| crystal | system | functional | remark | computed mean energy of the majority-spin Nb d level in the gap (above the valence band edge) [eV] | computed bottom of the majority-spin Nb d level in the gap (above the valence band edge) [eV] | computed top of the majority-spin Nb d level in the gap (above the valence band edge) [eV] | filling of the majority-spin Nb d level in the gap [%] | share on Nb of the majority-spin Nb d level in the gap [%] |
|---|---|---|---|---|---|---|---|---|
| heavily niobium-doped β-Ga₂O₃ (C2/m) with dopants occupying 4.17% of the gallium sites (1.6×10²¹ atoms/cm³) | neutral dopant in a periodic supercell, site coordinated by 6 O, undoped r2SCAN lattice parameters, C_s site symmetry, without SOC | TASK on r2SCAN geometries | not checked against measurements; dopant states pin the Fermi level, so the carrier count is an estimate | 3.93 | 3.88 | 3.96 | 100 | 82 |